Q: What does r²SCAN+D4 give for SbTeSe3 in P21/m (at 3 GPa) (remark: doubtful: the cell's symmetry or starting geometry may have kept it from a lower structure)?
A: The density of states within about 0.2 eV of the Fermi level is 0.335 states/eV per atom.

Q: What does DFT (LDA) give for ReS4Sn in P2/m (on the lattice of SnReSe4)?
A: The density of states within about 0.2 eV of the Fermi level is 0.774 states/eV per atom, the spin polarisation near the Fermi level is 18.59 % and the largest spin moment on one atom is 0.566 μB.

Task: estimate the MS0 result for GeRe2Si in P2_1.
Answer: density of states within about 0.2 eV of the Fermi level 0.677 states/eV per atom

Task: estimate the LAK result for InNi4Si3Y2 in P-4m2.
Answer: density of states within about 0.2 eV of the Fermi level 0.552 states/eV per atom